Within HSEsol, Mg₃Rh₂Cu (Cmmm, #65) is found to have an atomic volume of 14 Å³/atom.